First-principles data

DFT-r2SCAN gives IrP₃O₉ (space group Cc) a formation energy of -1.93 eV/atom.

DFT-r2SCAN gives TiMnSb (space group F-43m) a formation energy of -0.28 eV/atom.

DFT-r2SCAN predicts that KBa₇Ni₉Ru₃Zn₄GeAs₁₅ (space group Pmm2) has a formation energy of -0.69 eV/atom.

DFT-PBEsol predicts that Hf₃MnCu₃Be₂ (space group P6̄2m) has a formation energy of -0.06 eV/atom.

B3LYP gives Cu₁₆Al₁₆SiTe₁₆S₁₅ (space group P1) (ISPIN = 1) a formation energy of -0.76 eV/atom.

DFT-r2SCAN predicts that Ca₂DyTaO₆ (space group P2₁/c) has a formation energy of -3.48 eV/atom.

r2SCAN+rVV10 gives SrSi(BO₃)₂ (space group R3̄) a formation energy of -2.95 eV/atom.

DFT-r2SCAN gives BaV₂O₆ (space group Pbcn) a formation energy of -2.79 eV/atom. As measured, BaV2O6 (C222) has a formation enthalpy of -2282 kJ/mol (298 K).

DFT-r2SCAN gives NiHg₂ (space group I4/mmm) a formation energy of 0.23 eV/atom.

DFT-HSE06 gives Li6Cu4Be5TiSn4S20 (space group I-4) a formation energy of -0.94 eV/atom.

r2SCAN+rVV10 predicts that W₃MoSe₂S₆ (space group P6₃/mmc) has a formation energy of -0.86 eV/atom.

DFT-r2SCAN gives Zr₁₁NbSn₆ (space group P3̄1m) a formation energy of -0.49 eV/atom.